Calculated properties

Task: estimate the r²SCAN result for monoclinic Mo2Ti4C3P3 (C2/c).
Answer: 3p orbital population per P atom (occupied states) 3.7 and band center ε_3p − E_F of occupied P states -3.93 eV

Q: What does r²SCAN give for MgAg2Au (I-4m2)?
A: The 4d orbital population per Ag atom (occupied states) is 9.9, the band center ε_4d − E_F of occupied Ag states is -5.06 eV, the 5d orbital population per Au atom (occupied states) is 9.8 and the band center ε_5d − E_F of occupied Au states is -4.73 eV.

Q: What does r²SCAN give for tetragonal scandium zirconium tin carbide (Sc2ZrSnC) (P4/mmm)?
A: The 5p orbital population per Sn atom (occupied states) is 3.3, the band center ε_5p − E_F of occupied Sn states is -3.02 eV, the 2p orbital population per C atom (occupied states) is 3.4 and the band center ε_2p − E_F of occupied C states is -3.27 eV.

Task: estimate the r2SCAN+rVV10 result for monoclinic Se (Cc).
Answer: 4p orbital population per Se atom (occupied states) 4.1 and normalized first moment of the occupied Se 4p projected density of states about the VBM -3.02 eV

Q: What does r²SCAN give for orthorhombic Ba3Pd4Sn4 intermetallic (Immm)?
A: The 5p orbital population per Sn atom (occupied states) is 3.0 and the band center ε_5p − E_F of occupied Sn states is -2.21 eV.

Q: What does r2SCAN+rVV10 give for Ba3AsP (Cmmm)?
A: The 5p orbital population per Ba atom (occupied states) is 6.0, the normalized first moment of the occupied Ba 5p projected density of states about the VBM is -13.68 eV, the 4s orbital population per As atom (occupied states) is 1.8, the normalized first moment of the occupied As 4s projected density of states about the VBM is -9.21 eV, the 4p orbital population per As atom (occupied states) is 4.9 and the normalized first moment of the occupied As 4p projected density of states about the VBM is -1.24 eV.

Q: What does r²SCAN give for Sr2As2S5 (Pca21)?
A: The 4s orbital population per As atom (occupied states) is 1.7, the normalized first moment of the occupied As 4s projected density of states about the VBM is -10.68 eV, the 4p orbital population per As atom (occupied states) is 2.8, the 3p orbital population per S atom (occupied states) is 4.8 and the normalized first moment of the occupied S 3p projected density of states about the VBM is -2.46 eV.

Q: What does r²SCAN give for orthorhombic ZrCuGaAl intermetallic (Pmmm)?
A: The 4p orbital population per Ga atom (occupied states) is 2.3, the band center ε_4p − E_F of occupied Ga states is -3.14 eV, the 3p orbital population per Al atom (occupied states) is 2.1 and the band center ε_3p − E_F of occupied Al states is -3.32 eV.

Task: estimate the r²SCAN result for orthorhombic calcium nickel silicide (CaNi2Si) (Cmcm).
Answer: 3d orbital population per Ni atom (occupied states) 9.0, band center ε_3d − E_F of occupied Ni states -2.05 eV, 3p orbital population per Si atom (occupied states) 3.5 and band center ε_3p − E_F of occupied Si states -3.75 eV

Q: What does r2SCAN+rVV10 give for AgTeSe (P1)?
A: The 4d orbital population per Ag atom (occupied states) is 9.8, the normalized first moment of the occupied Ag 4d projected density of states about the VBM is -3.82 eV, the 5s orbital population per Te atom (occupied states) is 1.9, the normalized first moment of the occupied Te 5s projected density of states about the VBM is -11.44 eV, the 5p orbital population per Te atom (occupied states) is 3.9 and the normalized first moment of the occupied Te 5p projected density of states about the VBM is -3.30 eV.

Q: What does r²SCAN give for tetragonal Nb5Mo4Au intermetallic (P4/mmm)?
A: The 4d orbital population per Nb atom (occupied states) is 4.2, the band center ε_4d − E_F of occupied Nb states is -2.22 eV, the 4d orbital population per Mo atom (occupied states) is 5.3, the band center ε_4d − E_F of occupied Mo states is -2.11 eV, the 5d orbital population per Au atom (occupied states) is 9.5 and the band center ε_5d − E_F of occupied Au states is -5.42 eV.

Q: What does r²SCAN give for hexagonal zirconium lead antimonide (Zr5Pb3Sb) (P6_3/mcm)?
A: The 4d orbital population per Zr atom (occupied states) is 3.1, the band center ε_4d − E_F of occupied Zr states is -1.76 eV, the 6s orbital population per Pb atom (occupied states) is 1.5, the band center ε_6s − E_F of occupied Pb states is -9.20 eV, the 6p orbital population per Pb atom (occupied states) is 2.9 and the band center ε_6p − E_F of occupied Pb states is -2.61 eV.

Q: What does r2SCAN+U give for monoclinic TiMnLaSrO6 (P2/c)?
A: The 3d orbital population per Ti atom (occupied states) is 1.9, the band center ε_3d − E_F of occupied Ti states is -5.22 eV, the 2p orbital population per O atom (occupied states) is 5.0 and the band center ε_2p − E_F of occupied O states is -4.19 eV.

Q: What does r²SCAN give for cubic CaCr2Al20 intermetallic (Fd-3m)?
A: The 3d orbital population per Cr atom (occupied states) is 5.6, the band center ε_3d − E_F of occupied Cr states is -2.21 eV, the 3p orbital population per Al atom (occupied states) is 2.1 and the band center ε_3p − E_F of occupied Al states is -4.32 eV.

Task: estimate the r²SCAN result for orthorhombic Y2Ni3Al9 intermetallic (Cmcm).
Answer: 4d orbital population per Y atom (occupied states) 2.6, band center ε_4d − E_F of occupied Y states -2.89 eV, 3d orbital population per Ni atom (occupied states) 8.9, band center ε_3d − E_F of occupied Ni states -2.94 eV, 3p orbital population per Al atom (occupied states) 2.2 and band center ε_3p − E_F of occupied Al states -4.19 eV

Q: What does r2SCAN+rVV10 give for rhombohedral potassium lanthanum scandium telluride (K4La3ScTe8) (R-3m)?
A: The 3p orbital population per K atom (occupied states) is 6.0, the normalized first moment of the occupied K 3p projected density of states about the VBM is -13.54 eV, the 5d orbital population per La atom (occupied states) is 1.8, the 4f orbital population per La atom (occupied states) is 0.2, the normalized first moment of the occupied La 4f projected density of states about the VBM is -0.81 eV and the 3d orbital population per Sc atom (occupied states) is 1.6.

Q: What does r2SCAN+rVV10 give for tetragonal tantalum niobium selenide (TaNbSe) (P4/nmm)?
A: The 5d orbital population per Ta atom (occupied states) is 4.0, the band center ε_5d − E_F of occupied Ta states is -2.23 eV, the 4d orbital population per Nb atom (occupied states) is 4.3, the band center ε_4d − E_F of occupied Nb states is -2.93 eV, the 4p orbital population per Se atom (occupied states) is 4.3 and the band center ε_4p − E_F of occupied Se states is -4.89 eV.

Task: estimate the r²SCAN result for monoclinic strontium uranium sulfide (SrU2S5) (P2_1/c).
Answer: 6d orbital population per U atom (occupied states) 2.3, 5f orbital population per U atom (occupied states) 2.9, normalized first moment of the occupied U 5f projected density of states about the VBM -0.98 eV, 3p orbital population per S atom (occupied states) 4.6 and normalized first moment of the occupied S 3p projected density of states about the VBM -3.00 eV

Task: estimate the r²SCAN result for monoclinic TaNbIr2Sn2 intermetallic (Pm).
Answer: 5d orbital population per Ta atom (occupied states) 3.8, normalized first moment of the occupied Ta 5d projected density of states about the VBM -2.14 eV, 4d orbital population per Nb atom (occupied states) 4.1, normalized first moment of the occupied Nb 4d projected density of states about the VBM -2.04 eV, 5d orbital population per Ir atom (occupied states) 8.0 and normalized first moment of the occupied Ir 5d projected density of states about the VBM -3.00 eV

Q: What does r²SCAN give for monoclinic lithium silver indium fluoride (LiAgInF5) (C2/c)?
A: The 4d orbital population per Ag atom (occupied states) is 10, the normalized first moment of the occupied Ag 4d projected density of states about the VBM is -0.59 eV, the 5s orbital population per In atom (occupied states) is 0.4, the normalized first moment of the occupied In 5s projected density of states about the VBM is -6.36 eV, the 5p orbital population per In atom (occupied states) is 0.5 and the normalized first moment of the occupied In 5p projected density of states about the VBM is -4.67 eV.

Q: What does r²SCAN give for hexagonal Mg2Ni3Zn intermetallic (P6_3/mmc)?
A: The 3d orbital population per Ni atom (occupied states) is 9.0, the band center ε_3d − E_F of occupied Ni states is -1.65 eV, the 3d orbital population per Zn atom (occupied states) is 10 and the band center ε_3d − E_F of occupied Zn states is -7.37 eV.

Task: estimate the r2SCAN+U result for Cu3Co3Te2O16 (P1).
Answer: 3d orbital population per Cu atom (occupied states) 8.9, normalized first moment of the occupied Cu 3d projected density of states about the VBM -3.85 eV, 3d orbital population per Co atom (occupied states) 7.1, normalized first moment of the occupied Co 3d projected density of states about the VBM -2.52 eV, 5s orbital population per Te atom (occupied states) 0.7 and normalized first moment of the occupied Te 5s projected density of states about the VBM -10.31 eV

Task: estimate the r2SCAN+rVV10 result for monoclinic ULiI4Br2 (C2/m).
Answer: 6d orbital population per U atom (occupied states) 2.7, 5f orbital population per U atom (occupied states) 2.9, normalized first moment of the occupied U 5f projected density of states about the VBM -0.75 eV, 5p orbital population per I atom (occupied states) 5.1, normalized first moment of the occupied I 5p projected density of states about the VBM -1.29 eV and 4p orbital population per Br atom (occupied states) 5.2

Q: What does r²SCAN give for SrAu2F8 (Pnnm)?
A: The 5d orbital population per Au atom (occupied states) is 8.6, the normalized first moment of the occupied Au 5d projected density of states about the VBM is -2.49 eV, the 2p orbital population per F atom (occupied states) is 5.6 and the normalized first moment of the occupied F 2p projected density of states about the VBM is -2.56 eV.